DFT results

Task: estimate the MACE-MPA-0 (machine-learned potential) result for Lu2GaAlO6 (C2/m).
Answer: Voigt–Reuss–Hill shear modulus 83.17 GPa, isotropic Young's modulus in the Voigt–Reuss–Hill (VRH) scheme 215.7 GPa, ν_H 0.297, longitudinal sound speed in the polycrystalline material 5.981 km/s, transverse acoustic velocity v_T in polycrystalline form 3.215 km/s and elastic-constant Debye temperature T_D 477.7 K

Task: estimate the PBE result for AuAlSeTe (P3m1) (at 2 gigapascals).
Answer: unit cell dimension a 4.293 angstrom, cell length c 6.918 angstrom, density 6.475 g/cm³, average distance from each atom to its closest neighbor 2.491 angstrom and ⟨d_NN⟩ (Al site, 4-fold coordination) 2.638 angstrom

Task: estimate the PBE result for Ni2Cu5 (C2/m) (-3% biaxial strain in (001), no Poisson relaxation).
Answer: density of states within about 0.2 eV of the Fermi energy 0.556 states/eV per atom, strain-induced change in total energy 26.74 meV atom⁻¹ and average in-plane normal stress (+ tensile, − compressive) -12.78 GPa

Task: estimate the WC result for HfZrSe4 (Cmmm) (in the unit cell of HfTiSe4).
Answer: density of states within about 0.2 eV of the Fermi energy 0.106 states/eV per atom

Task: estimate the PBE result for Pt3Cd3Ga2 (Pmm2) (-0.8% strain applied along the [001] axis).
Answer: cell volume per atom 18.5 Å³/atom

Task: estimate the PBE0@PBE result for InAl2N3 (Cmc21) (-2% equibiaxial strain in (001)).
Answer: computed band-gap energy 4.29 eV

Task: estimate the PET-OMat-S (machine-learned potential) result for Pt2PdTiSi4 (Pm).
Answer: lowest optical phonon frequency at Γ (imaginary shown as negative) 74.56 cm⁻¹

Task: estimate the WC result for Hf4Sn2CN (P-3m1) (in the unit cell of Ti4Sn2CN).
Answer: density of states within about 0.2 eV of the Fermi energy 0.288 states/eV per atom

Q: What does LAK give for alpha-silver(II) fluoride (Pbca) (-2% strain applied along the [100] axis)?
A: The density of states within about 0.4 eV of the Fermi energy is 0.521 states/eV per atom.

Q: What does PBEsol give for MgZn4S5 (R3m)?
A: The cell volume per atom is 19.9 Å³/atom.

Task: estimate the RPBE+D3 result for Sr3AsCl3 (Pm-3m).
Answer: computed minimum direct energy gap 1.946 eV

Task: estimate the LDA result for rhenium diboride (Pmmn).
Answer: density of states within about 0.2 eV of the Fermi energy 0.287 states/eV per atom